DFT results

Task: estimate the rev-vdW-DF2 result for an ordered monolayer of the alkyne C8H6 (R-C≡CH → RCC* + ½ H2, R = phenyl) on clean platinum (111) surface (4.28 molecules per nm², 2 per cell) (remark: this kind of calculation missed its lab check).
Answer: coating thickness t (highest atom of the surface before coating to highest atom of the monolayer, H ignored) 5.9 Å

Task: estimate the r²SCAN ΔSCF on HSE06 geometries result for a Si atom (bonded to 1 H at 1.50 Å, 1 O at 1.73 Å and 3 Si at 2.35 to 2.53 Å; bonded to the added H; 0.6 Å into the Si from the interface) at a regular Si-Si bond with added H (charge -1; 0.3 Å into the amorphous SiO2 from the interface) in a stack of SiO2 on Si(001) (remark: atoms' shifts narrowly missed their lab check; one small model of the interface; the passivant doesn't stay bonded at the defect; the frozen core made Si's shifts 12% too large in test molecules).
Answer: Si 2p core-level shift relative to the same atom in the defect-free structure -0.87 eV

Q: What does hybrid DFT (HSE06) give for Feᵢ in O6 Pb2 Ti1 Zr1 [R3m, rhombohedral] (with the pure elements as reservoirs) (remark: a lower state may be missing; a hybrid suits this metal reservoir poorly; not checked against measurements)?
A: The defect formation energy at the valence band maximum (q = +1) is -0.39 eV and the defect formation energy at the valence band maximum (q = 0) is 2.75 eV.

Q: What does harmonic transition-state theory on rev-vdW-DF2 give for the reaction Mo(NH)I* → Mo(HI)N* on Mo/N-terminated β-Mo2N(001) (remark: this method missed its lab check on barriers; the program warned about an electronic state; a lower path, on which other bonds change too, may exist)?
A: The log₁₀ of the forward rate constant kf (s⁻¹) at 200 °C is -17.6, the log₁₀ of the forward rate constant kf (s⁻¹) at 300 °C is -12.3 and the log₁₀ of the forward rate constant kf (s⁻¹) at 400 °C is -8.5.

Task: estimate the r²SCAN-D4//rev-vdW-DF2 result for solid Sr(C2H12B2N)2(dme) (C2H12B2N has SMILES [BH3-][N+]([BH3-])(C)C) (molecular crystal, space group P-1, 4 formula units per primitive cell, hypothetical packing copied from the Ca analogue) (remark: the same calculation in rev-vdW-DF2 missed its lab check on differences between like compounds).
Answer: energy of sublimation in the static-lattice approximation 109.9 kJ/mol, latent heat of sublimation at 298 K, estimated by subtracting 2RT from the static energy 105.0 kJ/mol and change in D4 dispersion energy on sublimation (static, gas minus crystal) 61.6 kJ/mol

Q: What does HSE06-D3(BJ) on r²SCAN+rVV10 geometries give for a bilayer of α-In2Se3-type Ga2Te3 (fourfold side down) on α-In2Se3-type Ga2Te3 (fourfold side up) in AcBbA CbBaC stacking (sites lettered from the bottom, anions in capitals) (remark: not checked against measurements; a layer's own planes slip at some shifts, so it may keep its form only by symmetry; sensitive to the layer spacing, which this method didn't relax)?
A: The energy relative to AcBbA BaAcB stacking is -13.72 meV per unit cell.

Task: estimate the r²SCAN molecular dynamics result for the recoil ejection of F from the surface of initially bare Mo(100), then modified (added F: 10.1 per nm²) (kick along the outward normal to the F atom, which has 2 F-Mo bonds to the surface and is outermost, 0.79 nm² cell at 0 K, one trajectory after a recoil of 5.968 eV).
Answer: potential energy gain after 7.12 fs 1.01 eV, potential energy gain after 15.32 fs 2.54 eV, potential energy gain after 23.57 fs 3.57 eV, potential energy gain after 35.72 fs 4.38 eV, potential energy gain after 50.2 fs 4.72 eV and potential energy gain after 63.61 fs 4.84 eV

Task: estimate the r²SCAN+rVV10 on rescaled r²SCAN geometries result for Bᵢ in Al1 C1 V2 [P6₃/mmc, hexagonal] (most stable site, B next to 3 Al and 3 V, B taken from α-rhombohedral B) (remark: not checked against measurements).
Answer: energy of solution ΔE_sol (ZPE not included) 1.80 eV

Q: What does transition-state theory on HSE06-D3(BJ)//r²SCAN+rVV10 give for the reaction O-Ta(NMe2)4* + H2O2 → O-Ta(NMe2)3(OOH)* + HNMe2 (co-reactant's ligand exchange; following O-H* + Ta(NMe2)5 → O-Ta(NMe2)4* + HNMe2; the grafted Ta is bonded to one O of the surface) on OH-terminated α-cristobalite SiO₂(101) with 4.9 OH nm⁻² as single silanols (1.63 nm² cell) (remark: r2SCAN+rVV10 missed its lab check on barriers; a lower path may exist)?
A: The decadic logarithm of the rate of passage over the barrier (s⁻¹ per empty site) starting from gas at 1 Torr and 100 °C is 4.6, the decadic logarithm of the rate of passage over the barrier (s⁻¹ per empty site) starting from gas at 1 Torr and 200 °C is 3.9, the decadic logarithm of the rate of passage over the barrier (s⁻¹ per empty site) starting from gas at 1 Torr and 300 °C is 3.4, the decadic logarithm of the rate of passage over the barrier (s⁻¹ per empty site) starting from gas at 1 Torr and 400 °C is 3.1, the log10(k/s⁻¹) from the adsorbed state at 100 °C is 7.4 and the log10(k/s⁻¹) from the adsorbed state at 200 °C is 8.5.

Q: What does DFT (r2SCAN) give for Ru occupying the Co site at the Σ9 (221)[11̄0] symmetric tilt grain boundary of fluorite-type CoSi₂ (one solute atom per 1.27 nm²) (remark: not checked against measurements; the fracture surfaces are metastable)?
A: The free-surface minus interface segregation energy per solute atom (Rice-Wang, negative = embrittling), with the most stable site on either fracture surface is -0.28 eV, the solute-induced change in work of separation, with the solute at its most stable site on either fracture surface is -0.04 J/m² and the E(solute at its most stable site on either fracture surface) − E(solute substituted in bulk CoSi₂) is -1.08 eV.

Task: estimate the RPBE result for a single S adatom on Al(110) (remark: the same calculation in r2SCAN+rVV10 missed its lab check on barriers).
Answer: Ed (hopping, easiest direction) 0.382 eV and hopping diffusion barrier along the second easiest direction 0.434 eV

Q: What does hybrid DFT (HSE06) give for Mg on Ga's site next to Mn on Ga's site in wurtzite GaN [P63mc] (charge 0, spin 3/2, about Cs symmetry, nucleus: N with 1 Mn at 1.81 Å, 2 Ga at 1.97 to 1.98 Å and 1 Mg at 2.12 Å, 1.81 Å from the atom with the most spin)?
A: The ¹⁴N A-tensor eigenvalue of smallest magnitude is -0.80 MHz, the principal component of A(¹⁴N) with the second-largest magnitude is -2.89 MHz, the ¹⁴N HFC tensor principal value of greatest magnitude is -8.62 MHz and the part of the ¹⁴N hyperfine constant a_iso due to core-electron spin polarization is 2.12 MHz.

Q: What does PBEsol ΔSCF on r²SCAN+rVV10 geometries give for a surface Zn atom (bonded to 3 S, and to Cl of the adsorbate; level with the adsorbate-free surface's top heavy atom) beside reacted SiCl4 (split into Cl3Si (on S and Zn) and Cl (on Zn)) on bare zinc-blende ZnS(110) (coverage 0.82 per nm²) (remark: its lab check passed, but had no case like this; its calibration, in a metal, may not carry over; other products may be lower)?
A: The Zn 2p3/2 binding energy (referenced to the vacuum level of the adsorbate-free surface, calibrated to one measured line) is 1027.20 eV.

Task: estimate the DFT-LDA result for rocksalt Al₀.₆₇Sc₀.₃₃N co-doped with 8.33% Ti on the cation sublattice and 8.33% C on the anion sublattice (stress-free, one quasi-random Al28Sc16Ti4C4N44 cell) (remark: the same calculation in HSE06 missed its lab check).
Answer: computed bandgap energy (counting any defect levels) 0.25 eV

Q: What does PBE0-D3(BJ)//ωB97X-D3(BJ) give for the gas-phase dissociative electron attachment e⁻ + NbCl5(py) → NbCl4(py)⁻ + Cl (py: pyridine) (remark: not checked against measurements)?
A: The 0 K thermochemical limit for the reaction is 0.74 eV.

Q: What does PBEsol on r²SCAN+rVV10 geometries give for rocksalt BaO with 2 Ba replaced by Mg in a supercell of 16 formula units (one quasi-random cell, stress-free, space group Cm, pseudocubic axes a ≤ b ≤ c) (remark: not checked against measurements)?
A: The mean Born dynamical charge of oxygen in the a direction is -2.59 e, the average O Born charge Z* parallel to b is -2.59 e and the average c-axis Born charge of oxygen is -2.59 e.

Q: What does hybrid DFT (HSE06) give for B on Si's site next to Si on N's site in beta-Si3N4 [P63/m] (on the N site with 3 Si neighbours at a mean 1.74 Å, net spin 1 μB at charge -1 and 0 μB at charge -2, in a metastable form at charge -1) (remark: one charge is never the lowest (negative U); the same atoms are lower as another defect)?
A: The configuration coordinate displacement ΔQ for the -1/-2 transition is 2.71 amu^½ Å and the peak atomic displacement for the -1/-2 charge-state pair is 0.44 Å.

Q: What does LAK on r²SCAN geometries give for an O atom (bonded to 2 In and 1 Zn; 2.99 Å from the defect) at an O vacancy with one H 4.0 Å away (charge -1; as H on metal; the missing O was bonded to 4 In; the metals nearest to the vacant site are In at 1.7 Å, In at 1.9 Å, In at 2.0 Å, Zn at 3.7 Å and Ga at 3.8 Å) in a-In–Ga–Zn–O with cation ratio In:Ga:Zn = 4:1:1 (remark: such values missed their lab check; a learned potential made the glass; metals trap two of the electrons, and in HSE06 such forms are almost never as stable as charge +1)?
A: The ¹⁷O quadrupolar coupling constant C_Q is 5.17 MHz.

Task: estimate the PBEsol on HSE06 geometries result for a nearest-neighbor Ge_Al–O_N pair in wurtzite AlN (charge -1, spin 1/2, about C1 symmetry, nucleus: Ge with 2 N at 1.98 to 2.02 Å, part of the defect and with the most spin) (remark: this charge is never the stable one).
Answer: e²qQ/h of ⁷³Ge -40.6 MHz and Voronoi spin population of the atom 0.314 electrons

Q: What does rev-vdW-DF2 give for the band of the C-H stretch of CH bonded to two C and two Ru (one mode per cell) at the reacting site before the step C5H5* → C5H4* + H* (earlier: Cp is adsorbed alone) on pristine Ru(0001) (1.0 nm² cell)?
A: The mean length of the bonds involved in the stretch is 1.097 Å.

Q: What does r²SCAN on HSE06 geometries give for a nearest-neighbor F_O–Hᵢ pair in bixbyite Y₂O₃ (charge -1, spin 1/2, about C1 symmetry)?
A: The total spin-up minus spin-down population of the F atoms is 0.00 electrons, the total spin-up minus spin-down population of the H atoms is 0.00 electrons, the total spin-up minus spin-down population of the O atoms is 0.37 electrons and the total spin-up minus spin-down population of the Y atoms is 0.62 electrons.

Task: estimate the HISS result for threefold-coordinated Ge atom bonded to two Ge and one O, close to the SiO₂/Ge(001) interface (0.6 Å into the Ge from interface 1, total charge 0, reaction: Ge• + HCl → Ge-Cl + H) (remark: one path at one site in one model; the released atom ends up bonded, not free; an end point may not be fully relaxed; may include a change elsewhere in the stack; the path dips below its start; not checked against measurements).
Answer: initial-state energy relative to the isolated neutral dangling bond and gas-phase HCl 0.57 eV

Task: estimate the RPBE result for substitutional Ga at the Σ9 (221)[11̄0] symmetric tilt grain boundary of fcc Ag (one Ga atom per 0.51 nm² of boundary, pulled along its normal at 0 K with the lateral lattice held, 80-site bicrystal 5.8 Å across at its narrowest with boundaries 14 Å apart, strain counted from the clean bicrystal's length, tension positive).
Answer: normal stress at 0% elongation 0.5 GPa, normal stress at 3% elongation 2.5 GPa, normal stress at 6% elongation 4.1 GPa, normal stress at 9% elongation 5.3 GPa, normal stress at 9.75% elongation 5.2 GPa and normal stress at 10.5% elongation 5.2 GPa

Task: estimate the ωB97M-V//ωB97X-D3(BJ) result for the gas-phase dissociation PtCl2(tmeda) → PtCl2 + tmeda (tmeda: tetramethylethylenediamine) (remark: not checked against measurements).
Answer: BDE at 0 K 3.42 eV

Task: estimate the PBEsol on r²SCAN geometries result for Sc migration by the vacancy mechanism in Nb4N3 [I4/mmm] (on Nb's site, paired with a vacancy of Nb) (remark: the same calculation in r2SCAN missed its lab check).
Answer: extrinsic diffusion activation energy (fixed vacancy concentration) 3.71 eV

Task: estimate the DD-PBE0 on HSE06 geometries result for a nearest-neighbor B_Ge–Fᵢ pair in zinc blende SiGe [F4̄3m, cubic] (an ordered alloy, charge -1, spin 1/2, about Cs symmetry, nucleus: Ge with 4 Si at 2.40 to 2.41 Å, 3.25 Å from the atom with the most spin) (remark: this charge is never the stable one; probably depends on the cell's size; the isotropic part lacks core polarization).
Answer: isotropic ⁷³Ge hyperfine constant -21.2 MHz and anisotropic ⁷³Ge hyperfine coupling constant b (A∥ = a + 2b) 0.33 MHz

Q: What does r²SCAN ΔSCF give for an O atom (neighbours In at 2.07 Å (which has 6 O), In at 2.14 Å (6 O), In at 2.15 Å (5 O), In at 2.61 Å (7 O); 2.58 Å from the defect) at interstitial H (charge -1; as H on metal; nearest metals In at 1.9 Å, In at 1.9 Å, In at 2.4 Å, In at 3.1 Å and In at 3.2 Å) in a-In-Ga-O (cation ratio In:Ga = 3:1) (remark: not checked against measurements; a learned potential made the glass; usually not the lowest form at this charge; without the cell's charged background, about 0.2 eV higher per unit of positive charge)?
A: The O 1s core-level binding energy shift relative to the O average in the defect-free film is -0.68 eV.

Task: estimate the r²SCAN+rVV10 result for the reaction SiH3Cl(g) → SiH2Cl* + H* (dissociative adsorption; SiH2Cl goes to the Ge atom and H to the Sn atom) at the two atoms of one dimer (bare Ge and bare Sn) on otherwise H-covered Ge(001)-2×1 (2.56 nm² cell) (remark: not checked against measurements).
Answer: adsorption energy before reaction (negative if bound) -0.45 eV and energy change on going from the separated reactants to the product -1.39 eV

Task: estimate the r²SCAN+rVV10//rev-vdW-DF2 result for Cl loss from Ta(CH₃)₃Cl₂* to give Ta(CH₃)₃Cl* and Cl* on the Si-terminated (101̄2) facet of TaSi₂ already carrying 13.8 H adatoms per nm² (1.53 nm² cell) (remark: the same calculation in rev-vdW-DF2 missed its lab check on clean surfaces' barriers; the surface itself rearranges).
Answer: activation barrier relative to the adsorbed reactant 1.03 eV and transition-state energy referenced to the vapor-phase reactant 0.41 eV

Task: estimate the HSE06 ΔSCF on r²SCAN+rVV10 geometries result for an N atom (bonded to H and 2 C, and to Hf of the surface) of intact adsorbed HNMe2 on clean monoclinic HfO₂(001) surface (coverage 0.95 per nm²) (remark: its lab check passed, but had no case like this; the surface is metastable, as it has a lower form).
Answer: N 1s binding energy (referenced to the vacuum level of the adsorbate-free surface, calibrated to one measured line) 405.96 eV

Task: estimate the optB86b-vdW on r²SCAN geometries result for Niᵢ in W [Pm3̄n, cubic] (remark: not checked against measurements).
Answer: solution energy of Ni relative to bulk Ni 4.57 eV

Q: What does PBE0-D3(BJ)/SMD//B3LYP-D4 give for the breaking of the In-As bond in a cluster model of InAs, In(OH)₂(H₂O)-AsH₂, on reaction with HF in the aqueous phase (1 further explicit water, etchant at 1 mol/L, a path on which the metal first binds the new group) (remark: this method missed its lab check; includes the metal's uptake of water; the metal may hold too few waters)?
A: The Gibbs energy ΔG of the post-reactive complex relative to the reactants at infinite separation (25 °C) is 37.2 kJ/mol.